Calculated properties

Calculations on monoclinic SrAl$_{4}$O$_{7}$ (C2/c, no. 15) with r2SCAN0 yield a static relative permittivity of 6.9. Calculations on Cd2GeO4 (Pnma) with HSE yield a static relative permittivity of 7.2. With r2SCANh, we obtain for orthorhombic SrZr$_{2}$O$_{5}$ (Pnma, no. 62) a static relative permittivity of 16.9. With r²SCAN, we obtain for orthorhombic Ba$_{2}$Si$_{5}$N$_{8}$ (Pmn2$_{1}$, no. 31) a static relative permittivity of 11.5. Calculations on orthorhombic Zn$_{2}$InPN$_{4}$ (Pmn2$_{1}$, no. 31) with r²SCAN yield a static relative permittivity of 10.8. With r2SCAN+U, with PBEsol+U's ε∞, we obtain for monoclinic Li$_{4}$FeSbO$_{6}$ (C2, no. 5) a static relative permittivity of 17.8. Calculations on triclinic BaCa$_{3}$La$_{2}$Sb$_{2}$O$_{12}$ (P1, no. 1) with r2SCANh yield a static relative permittivity of 17.6. With r2SCANh, we obtain for Ba4Ta2O9 (P63/m) a static relative permittivity of 16.5. Calculations on tetragonal Cu$_{2}$InGaS$_{4}$ (I$\bar{4}$2m, no. 121) with r2SCANh yield a static relative permittivity of 9.6. With HSE, we obtain for tetragonal LiBO$_{2}$ (I$\bar{4}$2d, no. 122) a static relative permittivity of 7.5. Calculations on monoclinic Cu2GeS3 (Cc) with r²SCAN yield a static relative permittivity of 13.9. With r²SCAN, we obtain for δ-SrSiO$_{3}$ a static relative permittivity of 8.0. As measured, SrSiO3 (C2/c) has a static permittivity of 7 (approximate value). Calculations on ferroelectric LiTaO$_{3}$ with PBE0 yield a static relative permittivity of 37.4. Experimentally, it has a static permittivity of 41. Calculations on rhombohedral Li$_{2}$ZrWO$_{6}$ (R3, no. 146) with r²SCAN yield a static relative permittivity of 36.8. Calculations on rhombohedral BaAlBO$_{4}$ (R3, no. 146) with HSE yield a static relative permittivity of 9.5. With HSE, we obtain for orthorhombic Sr$_{2}$SnO$_{4}$ (Cmce, no. 64) a static relative permittivity of 20.0. With r²SCAN, we obtain for La2Bi4O9 (C2) a static relative permittivity of 39.9. Calculations on MnGaGeO5 (Pnnm) with r2SCAN+U, with HSE06's ε∞ yield a static relative permittivity of 8.0. Calculations on orthorhombic BaIn$_{2}$Te$_{4}$ (Cccm, no. 66) with r2SCAN+rVV10 yield a static relative permittivity of 11.3. With r2SCANh, we obtain for orthorhombic AgHg$_{2}$BS$_{4}$ (Pmn2$_{1}$, no. 31) a static relative permittivity of 16.3. With r2SCAN+U, with HSE06's ε∞, we obtain for orthorhombic Mg$_{2}$VO$_{3}$ (Immm, no. 71) a static relative permittivity of 9.3. With r2SCANh, we obtain for monoclinic Zr$_{5}$Ti$_{7}$O$_{24}$ (Pc, no. 7) a static relative permittivity of 39.5. With r2SCAN+rVV10, we obtain for chalcopyrite AgAlTe$_{2}$ a static relative permittivity of 9.4. With HSE, we obtain for orthorhombic Si$_{2}$ON$_{2}$ (Cmc2$_{1}$, no. 36) a static relative permittivity of 5.9. In the lab, it shows a static permittivity of 6.1 (orthorhombic, ceramic, sintered with Li2O additive). Calculations on cubic Zn$_{2}$Ge$_{3}$O$_{8}$ (P4$_{3}$32, no. 212) with r²SCAN yield a static relative permittivity of 9.6. Calculations on ScAsO3 (R3m) with r²SCAN yield a static relative permittivity of 9.3. Calculations on rhombohedral Ca$_{2}$Hf$_{7}$O$_{16}$ (R$\bar{3}$, no. 148) with PBE0 yield a static relative permittivity of 17.8. With r2SCAN, with HSE06's ε∞, we obtain for Gd3Y5O12 (P1) a static relative permittivity of 13.1. With HSE, we obtain for orthorhombic TaNbO$_{5}$ (Pnma, no. 62) a static relative permittivity of 59.2. Calculations on monoclinic K$_{2}$NaMnO$_{4}$ (P2$_{1}$/m, no. 11) with r2SCAN+U, with HSE06's ε∞ yield a static relative permittivity of 7.4. Calculations on alpha-MnMoO4 (C2/m) with r2SCAN+U, with HSE06's ε∞ yield a static relative permittivity of 8.5. When it is measured, the static permittivity is 8.5 (ceramic, microwave frequency). Calculations on xenotime-type LuAsO$_{4}$ with r²SCAN yield a static relative permittivity of 9.6.